Simulation summary

At the HSE06 on r²SCAN+rVV10 geometries level, antipolar orthorhombic (Pbca) HfO2 with La on 6.25% of the cation sites and compensating vacancies on 1.56% of the O sites (clamped to the polar phase's (001) plane at -2% biaxial strain, in its own lowest orientation, one quasi-random Hf30La2O63 cell) (remark: not checked against measurements) shows a highest occupied state relative to that of the polar Pca2_1 film (anion alignment) of -0.08 eV and a conduction-band-minimum shift from the polar Pca21 film's value, anion-aligned of 0.00 eV.

At the r²SCAN+rVV10 level, the reaction MeOH → OMe* + H* (dissociative adsorption) on uncovered (10-10) face of ZnO in the wurtzite structure (surface supercell of 1.34 nm²) shows a transition-state interatomic distance of the H–O bond made in the reaction of 1.21 Å, a transition-state interatomic distance of the O–Zn bond made in the reaction of 1.96 Å, a TS bond length of the H–O bond that is cleaved of 1.23 Å and a minimum possible magnitude of the imaginary frequency at the saddle point of 839 cm⁻¹.